Calculated properties

Formula & Space group & Method & Stiffness matrix element C44 [GPa] \\
\hline
KIF$_2$ & P6$_3$/mmc, No. 194 & PBEsol & -4.11 \\